Calculations on an Al_Sc^0 center (site 2 of 4) in monoclinic yttrium scandium aluminum nitride YSc4AlN6 (Pm, No. 6) (24-atom simulation cell, with respect to the elemental phases) with SCAN (remark: doubtful: it includes the strain energy of another functional's geometry) yield a defect formation energy of 2.10 eV.
With r2SCAN+D3(BJ), we obtain for a Va_In^0 center in monoclinic InTeI (C2/m, No. 12) (36-atom simulation cell, with respect to the elemental phases) a defect formation energy of 2.92 eV.
Calculations on a Ga_Mg^0 center (next to 3 Ga, 4 Mg and 4 Pt) in hexagonal magnesium platinum gallium silicide Mg4Pt2GaSi (P-6m2, No. 187) (32-atom simulation cell, with respect to the elemental phases) with DFT (PBEsol) yield a defect formation energy of 0.49 eV.
Calculations on a Va_O^0 center (site 4 of 5) in monoclinic magnesium cadmium zinc oxide MgCdZn3O5 (Cm, No. 8) (30-atom simulation cell, with respect to the elemental phases) with DFT (PBEsol) yield a defect formation energy of 3.30 eV.
With PET-OMat-S (machine-learned potential), we obtain for a Ni_Si^0 center in Mg2Ni3Si Laves phase (24-atom simulation cell, with respect to the elemental phases) a defect formation energy of 1.50 eV.
Calculations on a neutral In vacancy in GdCu4In (F-43m) (24-atom cell, from the pure elements) with DFT (r2SCAN) yield a defect formation energy of 1.91 eV.
With DFT-LDA, we obtain for a Va_Zn^0 center in monoclinic potassium zinc bromide K2ZnBr4 (P2_1/m, No. 11) (28-atom simulation cell, with respect to the elemental phases) (remark: doubtful: it includes the strain energy of another functional's geometry) a defect formation energy of 4.37 eV.
With rev-vdW-DF2, we obtain for a neutral Ba vacancy (12-fold site) in Ba6RhSb2 (P31m) (27-atom cell, from the pure elements) (remark: doubtful: it includes the strain energy of another functional's geometry) a defect formation energy of 0.53 eV.
Calculations on a Va_Fr^0 center in tetragonal intermetallic FrRb2Au3 (P4/mmm, No. 123) (24-atom simulation cell, with respect to the elemental phases) with DFT (r2SCAN) yield a defect formation energy of 2.96 eV.
With MACE-MPA-0 (machine-learned potential), we obtain for a Li_Nb^0 center in hexagonal lithium niobium telluride LiNbTe2 (P6_3/mmc, No. 194) (32-atom simulation cell, with respect to the elemental phases) a defect formation energy of 0.08 eV.
With PET-OMAD-S (machine-learned potential), we obtain for a neutral Cl interstitial in TcCl3 (C2/m) (32-atom cell, Cl-rich) (remark: doubtful: it includes the strain energy of another functional's geometry) a defect formation energy of 1.64 eV.
Calculations on a neutral Ti vacancy (next to 4 Ti and 12 Zn) in ZrTi3Zn8 (P3m1) (36-atom cell, from the pure elements) with MACE-MPA-0 (machine-learned potential) yield a defect formation energy of 1.95 eV.
With r2SCAN+D4, we obtain for a neutral O vacancy (site 3 of 6) in LiH3Se2O6 (Pc) (48-atom cell, from the pure elements) a defect formation energy of 2.29 eV.
With mBEEF, we obtain for a Zr_Sc^0 center (9-fold site) in tetragonal scandium zirconium bismuth arsenide Sc2Zr2BiAs (I4mm, No. 107) (30-atom simulation cell, with respect to the elemental phases) (remark: doubtful: it includes the strain energy of another functional's geometry) a defect formation energy of 0.18 eV.
With hybrid DFT (HSE06), we obtain for a Va_Ga^0 center (site 1 of 2) in orthorhombic ordered In0.25Ga0.75N (Pmm2, No. 25) (32-atom simulation cell, with respect to the elemental phases) (remark: doubtful: it includes the strain energy of another functional's geometry) a defect formation energy of 7.68 eV.
With PBEsol+SOC, we obtain for a Va_Sn^0 center (next to 3 Ge and 1 Sn) in triclinic Sn2SiGe3 (P1, No. 1) (24-atom simulation cell, with respect to the elemental phases) (remark: doubtful: it includes the strain energy of another functional's geometry) a defect formation energy of 1.93 eV.